First-principles data

When AgCa2GaS4 (Pmn21) is calculated with r2SCAN (remark: doubtful), the hole effective mass (harmonic mean over directions) is 2.787 m_e.

When C22H24S2 (P-1) (at 3 GPa) is calculated with r2SCAN+D3(BJ) (remark: doubtful), the hole effective mass (harmonic mean over directions) is 1.727 m_e.

We ran MS0 on Ag2TiS2Te (Cmc21) and found that its hole effective mass (harmonic mean over directions) is 0.681 m_e.

We ran r2SCAN+D3(BJ) on mercury oxide (P3221) (+1% [11-20] uniaxial strain) (remark: doubtful) and found that its hole effective mass (harmonic mean over directions) is 1.546 m_e.

We ran r2SCAN+rVV10 on Pb2CaB6O12 (R-3) (biaxially strained by -2.25% in the (0001) plane, cell otherwise fixed) and found that its hole effective mass (harmonic mean over directions) is 1.458 m_e, its strain energy is 9.495 meV per atom and its mean in-plane stress (negative in compression) is -5.682 GPa.

We ran LAK on CaOF (C2/m) (remark: doubtful) and found that its hole effective mass (harmonic mean over directions) is 7.974 m_e.

We ran PBEsol on lanthanum orthotantalate (I41/amd) (remark: doubtful) and found that its hole effective mass (harmonic mean over directions) is 1.562 m_e.

When HfSn3S8 (P3m1) (keeping the TiSn3S8 lattice) is calculated with rev-vdW-DF2, the hole effective mass (harmonic mean over directions) is 1.119 m_e.

When orthorhombic beryllium silicon nitride (Pna21) is calculated with LDA, the hole effective mass (harmonic mean over directions) is 0.843 m_e.

When Cs2UO2Cl4 (C2/m) (+2.25% biaxial strain in the (001) plane) is calculated with r2SCAN (remark: doubtful), the hole effective mass (harmonic mean over directions) is 5.730 m_e.

When Cs2AuBi (Cmcm) (-3% isotropic strain within the (100) plane) is calculated with GAM, the hole effective mass (harmonic mean over directions) is 1.362 m_e.

We ran PBEsol on K2LiGaF6 (Fm-3m) (at 10 GPa) (remark: doubtful) and found that its hole effective mass (harmonic mean over directions) is 2.207 m_e.